Computed values

## inward diffusion of O at the Si-terminated NiSi2(111) surface, 2.0 O atoms/nm², from its most stable site on the surface to that up to 2.58 Å deep
r2SCAN+rVV10 + harmonic transition-state theory on rescaled rev-vdW-DF2 geometries and vibrations results
remark: not checked against measurements
decimal logarithm of the rate constant k in reciprocal seconds at 200 °C: -9.5
decimal logarithm of the rate constant k in reciprocal seconds at 300 °C: -5.6
decimal logarithm of the rate constant k in reciprocal seconds at 400 °C: -2.9

## zinc-blende gallium(III) phosphide, Cl replacing P, N_defect = 1e20 cm^-3, charge state +2, free-carrier scattering omitted
r2SCAN + T-matrix and Boltzmann transport results
remark: this method missed its lab check on dopants that give free carriers
lattice thermal conductivity at room temperature with defect scattering from the mass difference only: 103 W/mK

## F⁻ production by DEA to gas-phase PF₂Cl with PFCl as the neutral fragment
B2GP-PLYP-D3(BJ)//ωB97X-D3(BJ) results
remark: not checked against measurements
thermodynamic energy threshold E_thr at 0 K: 1.86 eV

## gaseous TiH(NHMe)2, name: hydridobis(methylamido)titanium
ωB97M-V//ωB97X-D3(BJ) results
remark: not checked against measurements
adiabatic ionisation potential (AIP): 6.62 eV

## gas-phase reaction Hf(CH3O)(MeCp)2(CH3) + cyclo[OSiH2OSiH2] → Hf(OSiH2OSiH2CH3)(CH3O)(MeCp)2, second reactant: a molecular model of a siloxane ring of two Si; surface modeled: silica
ωB97X-D3(BJ) results
Hirshfeld atomic charge q(Hf) in the product: 0.63 e
Hirshfeld partial charge on Si at the reaction center of the product: 0.40 e

## CO₂ on the bare (010) surface of orthorhombic NiSi (Pnma, b the shortest lattice parameter), molecularly adsorbed at 0.89 per nm²
r2SCAN+rVV10 results
remark: the thin slab distorts; the surface is metastable, as it has a lower form
adsorption-induced deformation energy of the surface: 0.24 eV
ΔE_def of the adsorbate: 3.79 eV
E_int between the deformed adsorbate and surface: -5.35 eV
dispersion component of the adsorption energy from the nonlocal correlation functional: -0.19 eV
zero-point vibrational energy difference upon adsorption: 0.00 eV
highest harmonic vibrational frequency of the adsorbate: 1759 cm-1

## free-standing ZrO₂ slab (parent phase: monoclinic P21/c, orientation: (010), cation layers: 6), adsorbate density 4 H₂O/27 Å² on each face
r2SCAN+rVV10 results
remark: not checked against measurements
average bond length d_avg in cation layer 1 from the surface (mean of both sides of the slab): 2.146 Å
average bond length d_avg in cation layer 2 from the surface (mean of both sides of the slab): 2.144 Å
average bond length d_avg in cation layer 3 from the surface (mean of both sides of the slab): 2.143 Å

## first transition state for cleavage of the Si–O bond in the SiO₂ cluster model Si(OH)₂F-OSiH₃ by HF₂⁻ in aqueous solution, 3 further explicit waters, etchant at 1 mol/L, associative path; at this point: Si-F forms
B3LYP-D4/C-PCM results
interatomic distance r(Si-O) for the bond to the departing group: 1.632 Å
modulus of the imaginary frequency ωi: 160 cm-1
forming Si–F bond distance: 2.289 Å
angle between the forming bond and the leaving-group bond: 82 °

## polar orthorhombic (Pca21) ZrO2 with Nb on 12.5% of the cation sites and compensating vacancies on 3.12% of the cation sites, stress-free, one quasi-random Zr27Nb4O64 cell, uniform polarization reversal through the tetragonal structure
LDA results
remark: not checked against measurements; the tetragonal structure is distorted
polarization reversal barrier: 39.6 meV per formula unit
relative energy of the reversed state (initial state = 0, dopants not redistributed): 5.1 meV per formula unit
spontaneous polarization Ps (half the switched charge along c): 58.6 μC/cm2

## L12 Pt₃Ti, crystal structure from r2SCAN
HSE06 + Boltzmann transport with a constant mean free path results
remark: not checked against measurements
[ρ(B) − ρ(0)]/ρ(0) (orbital, B ⊥ J, mean of three axes, Bλ = 100 T nm): 1.3 %
[ρ(B) − ρ(0)]/ρ(0) (orbital, B ⊥ J, mean of three axes, Bλ = 1000 T nm): 65 %
relative resistivity change from orbital motion in a longitudinal magnetic field, averaged over three axes at Bℓ = 100 T nm: 0.19 %
relative resistivity change from orbital motion in a longitudinal magnetic field, averaged over three axes at Bℓ = 1000 T nm: 4.1 %

## gaseous IrCl3(OH), name: trichloro(hydroxo)iridium
ωB97M-V without VV10//ωB97X-D3(BJ) results
remark: not checked against measurements
average static electronic dipole polarizability: 15.0 Å3

## bare W(110) slab, reaction Ru(tmm)(CO)3 → Ru(tmm)(CO)2* + CO* (Ru(tmm)(CO)3 = tricarbonyl(trimethylenemethane)ruthenium), 1.13 nm² surface unit cell
r2SCAN+rVV10 results
remark: this method missed its lab check on barriers; the adsorbed molecule has a nearly broken bond
activation barrier from the adsorbed state: 0.40 eV

## Si(001)-(2×1) with all other surface sites capped by H, reaction AsH3(g) → AsH2* + H* (dissociative adsorption) at the two atoms of one dimer (bare Ge and bare Ge), surface cell area 2.36 nm²
transition-state theory on ωB97M-V//r2SCAN+rVV10 results
remark: r2SCAN+rVV10 missed its lab check on barriers
log10[k(800 °C)/s⁻¹], starting from the adsorbed state: 8.4
log10[k(1000 °C)/s⁻¹], starting from the adsorbed state: 9.1

## loss of iodine to the surface, cyclo[CH(SiI₂)CHCHCHCH]* → cyclo[CH(SiI)CHCHCHCH]* + I*, on Si-terminated C54-TiSi₂(111)
RPBE//rev-vdW-DF2 results
remark: not checked against measurements
energy change of the surface reaction, each species adsorbed on its own: -0.29 eV

## As replacing Si at the Σ3 (112)[11̄0] symmetrical tilt grain boundary in C1 CoSi₂, most open Si substitutional site, solute coverage 1/1.04 nm⁻²
r²SCAN results
remark: not checked against measurements
solute segregation energy, referenced to a substitutional site in bulk CoSi₂ (negative values favour segregation): -0.18 eV

## 4H-SiC in P63mc, interstitial Ti, net spin 0 μB at charge +4 and 1 μB at charge +3
r²SCAN results
remark: an unsure charge correction; one charge would lose its carrier to a band; such barriers missed their lab check, and real ones can be far lower
ΔEb for hole capture, q = +3 (classical, from potential energy curves along the configuration coordinate): 0.13 eV
hole capture barrier from Marcus theory (initial charge state +3): 0.12 eV

## InGaZnO4 in P2/m, interstitial H next to interstitial O, Ga and Zn ordered in rows, charge 0, spin 1/2, about C1 symmetry, nucleus: Ga with 4 O at 1.82 to 1.86 Å, 1.82 Å from the atom with the most spin
HSE06 results
remark: this charge is never the stable one; the isotropic part lacks core polarization
isotropic hyperfine parameter a(⁶⁹Ga): -72.7 MHz
⁶⁹Ga anisotropic hyperfine parameter b (A∥ = a + 2b): 2.77 MHz

## AuCu3-type Ga₃Lu, (110) single crystal, in-plane transport perpendicular to [001], fully diffuse surface scattering (p = 0)
r2SCAN + a Boltzmann size-effect model results
remark: not checked against measurements; its bulk resistivity comes from a calculation that missed its lab check
ρ_film (5 nm, 295 K): 20.6 micro-ohm cm
ρ_film (10 nm, 295 K): 16.6 micro-ohm cm
ρ_film (20 nm, 295 K): 14.5 micro-ohm cm

## perovskite-phase SrTiO₃, (110) film coherently strained by +1% in plane, Cc space group
PBEsol results
remark: not checked against measurements
energy cost of straining the stress-free cell: 10.1 meV per formula unit
mean in-plane stress (positive for tension): 2.9 GPa

## an O vacancy with added 2 H near the interface of amorphous Al2O3 on amorphous SiO2, 0.6 Å into the amorphous Al2O3 from interface 1
r²SCAN results
remark: one site in one model; includes a wider rearrangement of the stack; not checked against measurements
binding energy of 2 H relative to free atoms (positive = bound), in charge state +1 before and after: 4.26 eV

## gas-phase ligand-exchange intermediate (reactants TiF₄ + AlH(CH₃)₂, products TiHF₃ + Al(CH₃)₂F), singlet, both breaking and forming bonds present
r2SCAN-D4//ωB97X-D3(BJ) results
remark: not checked against measurements
relative enthalpy at 298 K (vs. separated reactants): -101.9 kJ/mol

## the reaction Ir(CH2CHCH2)2(CH2CHCH)* → Ir(CH2CHCH2)2* + CH2CHCH* on Al/Ir-terminated IrAl(110)
harmonic transition-state theory on rev-vdW-DF2 results
remark: this method missed its lab check on barriers
log₁₀ of the forward rate constant kf (s⁻¹) at 200 °C: 7.3
log₁₀ of the forward rate constant kf (s⁻¹) at 300 °C: 8.4
log₁₀ of the forward rate constant kf (s⁻¹) at 400 °C: 9.1

## phosphorus–arsenic neutral-atom pair in isolation, state: lowest found, energy reference: free atoms
scalar-relativistic MP2 results
remark: not checked against measurements
E_int at R = 1.1 Å: 52.64 eV
E_int at R = 1.2 Å: 33.23 eV
E_int at R = 1.3 Å: 19.69 eV
E_int at R = 1.4 Å: 10.42 eV
E_int at R = 1.5 Å: 4.273 eV
E_int at R = 1.6 Å: 0.336 eV

## Sc(NH₂)⁻ formation through loss of neutral NH₂ in DEA to gaseous Sc(NH₂)₂
CCSD(T)//ωB97X-D3(BJ) results
remark: not checked against measurements
thermodynamic energy threshold E_thr at 0 K: 3.48 eV